Computed values

## Pd3HgTlPb [P-6m2]
r2SCAN results
electrical resistivity at 300 K: 17.9 μΩ cm

## YCu2In [P63/mmc]
r2SCAN results
electrical resistivity at 300 K: 25.3 μΩ cm